Calculated properties

Crystal; Space group; Functional; Result
CrBeF6; No. 148; r2SCAN+U; "density 3.66 g/cm³; energy above competing phases 95 meV/atom"
Tl3PtPd2; No. 65; DFT-r2SCAN; formation energy -0.23 eV/atom
TaI3F6; No. 1; r2SCAN with spin-orbit coupling; "Rashba coefficient of the conduction edge in r2SCAN 0.15 eV Å; share of the conduction edge's spins on one axis in r2SCAN 70 %; overall share of the conduction edge's spins on one axis in r2SCAN 70 %; valley splitting of the valence edge in r2SCAN 0.000 meV"
Ba2Sb; No. 139; DFT-r2SCAN; magnetic moment 0.00 μB/atom